oxygen at the Σ3 (111) coherent twin boundary with a [1-10] tilt axis in fcc iridium, 1.3 solutes per nm² of boundary
functional: DFT-PBEsol
remark: the same calculation in r2SCAN missed its lab check
segregation energy from its most stable site in bulk Ir (negative if bound) (most stable site): -0.16 eV